Computed values

Calculations on CrGaNbVO8 (space group Cm) with PBEsol+U (remark: doubtful: it includes the strain energy of another functional's geometry) yield an energy of mixing ΔE_mix (reference states: CrGaV₂O₈ and CrGaNb₂O₈, both in space group C2/m) of 8.614 meV/atom.